Calculated properties

| Formula | Space group | Functional | Result | experiment |
|---|---|---|---|---|
| EuRh<sub>5</sub>InAs<sub>2</sub> | No. 123 | r2SCAN | density 10.22 g/cm³; cohesive energy 4.83 eV/atom; states at Fermi level 0.81 per eV per atom | - |
| K<sub>3</sub>TeBr<sub>2</sub> | No. 189 | PBE | density 2.75 g/cm³; energy above competing phases 54 meV/atom; cohesive energy 2.71 eV/atom | - |
| Ca<sub>4</sub>MnO<sub>5</sub> | No. 59 | r²SCAN+U | density 3.72 g/cm³; energy above competing phases 14 meV/atom | - |
| BaCu<sub>2</sub>Se<sub>2</sub> | No. 139 | r²SCAN+rVV10 | density 6.65 g/cm³; energy above competing phases 26 meV/atom; cohesive energy 4.21 eV/atom | - |
| Eu2IF3 | P-3m1 | r²SCAN+rVV10 | density 6.97 g/cm³; energy above competing phases 23 meV/atom; cohesive energy 5.07 eV/atom | - |
| KCrF<sub>4</sub> | No. 189 | r2SCAN | density 3.08 g/cm³; energy above competing phases 33 meV/atom; cohesive energy 4.43 eV/atom | - |
| Na<sub>2</sub>NiTiO<sub>4</sub> | No. 13 | r²SCAN+U | density 4.30 g/cm³; energy above competing phases -6 meV/atom | Na2NiTiO4 (NaFeO2 type, R-3m): density = 4.29 g/cm³ (X-ray density) |
| tetragonal Ba<sub>2</sub>CoSi<sub>2</sub>O<sub>7</sub> | - | r²SCAN+U | density 4.53 g/cm³; energy above competing phases -18 meV/atom | - |
| Li<sub>4</sub>La<sub>3</sub>Ge<sub>4</sub> | No. 71 | r2SCAN | density 5.16 g/cm³; energy above competing phases -7 meV/atom; cohesive energy 3.82 eV/atom; states at Fermi level 0.28 per eV per atom | - |
| Cr<sub>3</sub>NbO<sub>8</sub> | No. 3 | r²SCAN+U | density 5.19 g/cm³; energy above competing phases 41 meV/atom; states at Fermi level 0.35 per eV per atom | - |
| phosphorus oxynitride | No. 12 | r²SCAN+rVV10 | density 2.31 g/cm³; energy above competing phases 48 meV/atom; cohesive energy 5.01 eV/atom | - |
| potassium hexafluororuthenate(V) | No. 166 | r2SCAN | density 3.54 g/cm³; energy above competing phases -162 meV/atom; cohesive energy 3.93 eV/atom | - |